Compound & Symmetry & Functional & Atomic volume [Å^3/atom] \\
\hline
RuMoN2 & #164 & MACE-MPA-0 (machine-learned potential) & 9.8 \\
CrWFe2Ga4Ge4 & #121 & LDA & 14.7 \\